First-principles data

barium indium oxide Ba3In4O9 in R32, no. 155 by DFT-r2SCAN => energy above hull (E_hull) 18 meV atom⁻¹, cohesive energy 4.82 eV/atom, crystallographic density Dx 6.83 g/cm³
Mg3ZnO4 in Cmmm, Zn vacancy, in the growth that favours it most by r2SCAN with HSE06 band edges => formation energy ΔEf with the Fermi level at the center of the bandgap 0.88 eV
magnesium zinc oxide Mg2ZnO3 in Cmc2_1, no. 36, point defect V_Mg, growth conditions giving the lowest defect formation energy by r2SCAN with HSE06 band edges => formation energy ΔEf with the Fermi level at the center of the bandgap 3.36 eV
gallium nitride GaN, nearest-neighbor Cd_Ga–Zn_Ga pair by DFT-HSE06 => (−1/0) defect level above the top of the valence band 0.36 eV, (−1/0) defect level below the bottom of the conduction band 2.84 eV, (−2/−1) defect level above the top of the valence band 1.25 eV, (−2/−1) defect level below the bottom of the conduction band 1.95 eV
strontium gallium oxide SrGa2O4 in P2_1/c, no. 14, point defect V_O, 4e (0.23, 0.75, 0.29), under optimal growth conditions for forming this defect by r2SCAN with HSE06 band edges (remark: further charges may be stable) => defect formation energy of the +2 charge state for EF at the valence band edge -4.67 eV, defect formation energy of the +1 charge state for EF at the valence band edge -1.39 eV, defect formation energy of the 0 charge state for EF at the valence band edge 0.76 eV
Ga2TeSe4 in I4/m, no. 87, point defect Sb_Se, growth conditions giving the lowest defect formation energy by r2SCAN+rVV10 with HSE06 band edges => formation energy ΔEf with the Fermi level at the center of the bandgap 1.72 eV
Bi2GeS4 in Pnma, no. 62 by r2SCAN+rVV10 => ΔHf -0.35 eV/atom
calcium aluminum sulfide CaAl4S7 in Pmn2_1, no. 31, point defect S_Al, Wyck. 4b, frac. coords. 0.12 0.65 0.22 by r2SCAN with HSE06 band edges (remark: further charges may be stable) => 300 K emission peak width (FWHM) for capture of a CBM electron by the 0 charge state 0.48 eV